DFT results

compound  symmetry  theory  remark  net magnetization [μB/atom]  measured
Cs1 Eu1 I3  No. 62  r²SCAN+rVV10  -  1.40  -
MnNbI4Cl2  C2  r²SCAN+U+rVV10  the magnetic order is undecided  0.50  -
ScOsGa2  Pm-3m  r²SCAN  -  0.17  -
Cs3Rb3Br4Cl2  C2/m  GGA-PBE  -  0.00  -
Al1 Co2 Lu2 Si3  No. 8  DFT-LDA  -  0.00  -
Ca1 In2 Pt1 Sr4  No. 69  r²SCAN  -  0.00  -
Mn1 O3 V1  No. 63  r²SCAN+U  -  1.20  -
ordered CaZr0.75Ti0.25O3  No. 2  HSE  -  0.00  -
HgSb2Se4  C2/m  r²SCAN+rVV10  -  0.00  -
Cl3 Cr1 In1  No. 15  r²SCAN+U  -  0.80  -
Au1 Bi2 Pt1 Sn5  No. 160  r²SCAN  -  0.00  -
shandite-type Rh3In2S2  -  r²SCAN  -  0.00  -
cubic Na3AlH6  -  HSE  -  0.00  -
Cl9 Mn1 Ni2 Rb3  No. 123  r²SCAN+U+rVV10  -  0.00  -
Fe8Ga3Al  Imm2  r²SCAN  -  1.69  -
K2 Mn1 O2  No. 20  r²SCAN  -  0.00  -
B1 F4 Na1  No. 11  r²SCAN  -  0.00  -
Sb1 Se2 Tl1  No. 12  r²SCAN  -  0.00  -
Os1 Sb1 Se1  No. 14  r²SCAN+rVV10  -  0.00  -
MnV2O4  I41/a  r²SCAN+U  -  0.14  MnV2O4 (spinel, Fd-3m): saturation moment per atom = 0.3 μB
Cu3CdTi4O12  Im-3  r²SCAN  -  0.00  -
Ni2P2O7  P-31m  r²SCAN  -  0.00  -
As1 La1 S1  No. 62  r²SCAN  -  0.00  -
In2 O12 Si3 Sr3  No. 230  r²SCAN  -  0.00  -
Sn2SeS3  Pm  r²SCAN+rVV10  -  0.00  -
Li2MnTeO6  P-31c  r²SCAN+U  -  0.00  -
Co12 Ni5 Y2  No. 160  GGA-PBEsol  -  1.04  -
Gd3Co7B2  R-3m  r²SCAN  -  1.37  -
C4 K1 N3  No. 187  r²SCAN  -  0.00  -
Cd1 O4 Rb6  No. 186  r²SCAN+rVV10  -  0.00  -
O2 Os1  No. 4  GGA-PBEsol  -  0.00  -
spinel CdRh2O4  -  r²SCAN  -  0.00  -